Simulation summary

LaF₂I [R-3m, No. 166], V_F⁰ center (6-fold site), 32-atom cell, from the pure elements
functional: r²SCAN+D3(BJ)
formation energy E_f: 6.38 eV

LaAlSi2 [P-3m1], (11-20) surface, 4.2 Å film
functional: DFT (PBEsol)
calculated band gap: 0.00 eV